{"compound": "ZnSiO3", "space_group": "Ibam", "system": "Sb substituting for Si, 1 in 12", "method": "r2SCAN", "total magnetic moment per cell [Bohr magnetons]": 1, "largest on-site spin moment [Bohr magnetons]": 0.193}
{"compound": "ZnAl2SeTe3", "space_group": "P1", "system": "neutral Se-on-Al antisite (site 1 of 2), 35-atom cell", "method": "r2SCAN", "average nearest-neighbor outward relaxation at the defect site [Å]": 0.267, "maximum atomic displacement in the host lattice [Å]": 0.335}
{"compound": "Ge3Ir4La2Ti", "space_group": "P-4m2, #115", "system": "neutral iridium vacancy (site 2 of 3), 30-atom supercell, elemental reference states", "method": "MACE-MPA-0 (machine-learned potential)", "formation energy [eV]": 1.58}
{"compound": "ClHNiO (010)", "space_group": "R3m, #160", "system": "slab thickness = 9.7 Å", "method": "PBEsol+DMFT", "largest lasting magnetic moment of any d shell in the paramagnetic regime [Bohr magnetons]": 1.878, "maximum short-time (τ = 0) d-shell moment [Bohr magnetons]": 1.911}
{"compound": "Fe2Ge7Y3", "space_group": "P2/m, #10", "system": "neutral iron self-interstitial, 24 atoms per supercell", "method": "r2SCAN", "mean density of states in a window of roughly ±0.4 eV centred on E_F [states/eV per atom]": 0.473, "degree of spin polarisation around E_F [%]": -15.93, "total magnetic moment per cell [Bohr magnetons]": 7.379, "largest on-site spin moment [Bohr magnetons]": 1.920}
{"compound": "MgZnGa2Al2O8", "space_group": "Imm2", "method": "AK13", "conduction-band effective mass [m0]": 0.38}
{"compound": "Nb2Ru3Ti", "space_group": "P4/mmm, #123", "method": "OFR2", "mean density of states in a window of roughly ±0.4 eV centred on E_F [states/eV per atom]": 0.919}
{"compound": "IrO4Rb4", "space_group": "C2/m, #12", "method": "PBEsol", "remark": "doubtful: two programs disagree under PBEsol", "magnetic moment [Bohr magnetons per atom]": 0.33}
{"compound": "CaGe2O5", "space_group": "P-1, #2", "system": "tantalum incorporated on the calcium sublattice, site fraction 1/4", "method": "r2SCAN+D3(BJ)", "calculated largest energy gap near the Fermi level [eV]": 1.943, "calculated HOMO-LUMO gap [eV]": 0.470}
{"compound": "AlC2Nb4Si", "space_group": "P-6m2, #187", "method": "BEEF-vdW", "mean density of states in a window of roughly ±0.4 eV centred on E_F [states/eV per atom]": 0.396}
{"compound": "CsS2Yb (11-20)", "space_group": "R-3m, #166", "system": "slab thickness = 4.0 Å", "method": "HSE06", "remark": "4f levels left out", "calculated minimum direct band gap [eV]": 3.898}
{"compound": "F4Fr5H (110)", "space_group": "I4/m, #87", "system": "slab thickness = 13.7 Å", "method": "HSE12+SOC", "EA [eV]": 0.60}
{"compound": "Ca2Ge3MgZn4", "space_group": "P-4m2, #115", "system": "silver incorporated on the magnesium sublattice, site fraction 1/4", "method": "HSE06", "ΔE_sub [eV]": 0.17}
{"compound": "Hf4SSe6Te", "space_group": "Cm", "system": "sheet, 1 layer", "method": "rVV10", "calculated minimum direct band gap [eV]": 0.333}
{"compound": "Fe3MnPdPt", "space_group": "Pmm2, #25", "method": "r2SCAN", "magnetic moment [Bohr magnetons per atom]": 2.27}
{"compound": "Mg5PtRh4 (110)", "space_group": "P4/mmm, #123", "system": "slab thickness = 6.6 Å", "method": "PET-MAD-S 1.6 (machine-learned potential)", "specific surface energy [J/m2]": 1.75}